First-principles data

Task: estimate the strained cells' levels (r2SCAN, without spin-orbit coupling) result for Mg₂PN₃ [Cmc2₁, #36].
Answer: deformation potential constant for holes 2.7 eV

Q: What does strained cells' levels (r2SCAN, without spin-orbit coupling) give for AgMg₂GaTe₄ [I-42m, #121]?
A: The deformation potential constant for holes is 0.8 eV.

Q: What does strained cells' levels (r2SCAN, without spin-orbit coupling) give for Mg3ZnO4 [Pm-3m]?
A: The deformation potential constant for holes is 2.9 eV.

Task: estimate the strained cells' levels (r2SCAN, without spin-orbit coupling) result for Cu₂Al₂SeS₃ [C2, #5].
Answer: deformation potential constant for holes 0.6 eV

Task: estimate the strained cells' levels (r2SCAN, without spin-orbit coupling) result for RbSb [P2₁2₁2₁, #19].
Answer: deformation potential constant for holes 0.9 eV

Q: What does strained cells' levels (r2SCAN, without spin-orbit coupling) give for CdBeTe₂ [I-42d, #122]?
A: The deformation potential constant for holes is 1.4 eV.

Q: What does strained cells' levels (r2SCAN, without spin-orbit coupling) give for Zn3In2Te6 [C2] (temperature: 900, bands: hse06, carriers: holes, doping: 19)?
A: The deformation potential constant for holes is 2.0 eV.

Q: What does strained cells' levels (r2SCAN, without spin-orbit coupling) give for LaMg₂ZnP₃ [P6₃/mmc, #194]?
A: The deformation potential constant for holes is 3.0 eV.

Task: estimate the strained cells' levels (r2SCAN, without spin-orbit coupling) result for CuZn₂AlTe₄ [I-42m, #121].
Answer: deformation potential constant for holes 1.7 eV

Task: estimate the strained cells' levels (r2SCAN, without spin-orbit coupling) result for HgZn₂Te₃ [Cc, #9].
Answer: deformation potential constant for holes 2.5 eV

Task: estimate the strained cells' levels (r2SCAN, without spin-orbit coupling) result for Na₂ZnPtO₄ [P2/m, #10].
Answer: deformation potential constant for holes 1.5 eV

Task: estimate the strained cells' levels (r2SCAN, without spin-orbit coupling) result for PbSnO3 [R-3].
Answer: deformation potential constant for holes 1.4 eV

Q: What does strained cells' levels (r2SCAN, without spin-orbit coupling) give for Pb₂SeS [R-3m, #166]?
A: The deformation potential constant for holes is 3.7 eV.

Task: estimate the strained cells' levels (r2SCAN, without spin-orbit coupling) result for KBaPSe₄ [Pnma, #62].
Answer: deformation potential constant for holes 1.9 eV

Task: estimate the strained cells' levels (r2SCAN, without spin-orbit coupling) result for SnSi₂Te₆ [C2/c, #15].
Answer: deformation potential constant for holes 2.0 eV

Task: estimate the strained cells' levels (r2SCAN, without spin-orbit coupling) result for MgHgSe₂ [I-42d, #122] (temperature: 300, bands: hse06, carriers: holes, doping: 19).
Answer: deformation potential constant for holes 0.9 eV

Task: estimate the strained cells' levels (r2SCAN, without spin-orbit coupling) result for MgHg₃S₄ [I-42m, #121] (temperature: 900, bands: hse06, carriers: holes, doping: 19).
Answer: deformation potential constant for holes 1.6 eV

Q: What does strained cells' levels (r2SCAN, without spin-orbit coupling) give for Mg₂TeSe [R3m, #160]?
A: The deformation potential constant for holes is 3.3 eV.

Q: What does strained cells' levels (r2SCAN, without spin-orbit coupling) give for pyrite-type CdSe₂ [Pa-3, #205]?
A: The deformation potential constant for holes is 2.5 eV.

Task: estimate the strained cells' levels (r2SCAN, without spin-orbit coupling) result for cotunnite-type SrH2 [Pnma].
Answer: deformation potential constant for holes 2.1 eV

Q: What does strained cells' levels (r2SCAN, without spin-orbit coupling) give for Al₂CS [P-3m1, #164] (temperature: 900, bands: hse06, carriers: holes, doping: 19)?
A: The deformation potential constant for holes is 2.3 eV.

Task: estimate the strained cells' levels (r2SCAN, without spin-orbit coupling) result for Mg₄ZnSe₅ [R3m, #160].
Answer: deformation potential constant for holes 2.3 eV

Task: estimate the strained cells' levels (r2SCAN, without spin-orbit coupling) result for MgSiAsP [I2₁2₁2₁, #24].
Answer: deformation potential constant for holes 2.2 eV

Q: What does strained cells' levels (r2SCAN, without spin-orbit coupling) give for wurtz-stannite Li₂CdSnS₄?
A: The deformation potential constant for holes is 1.7 eV.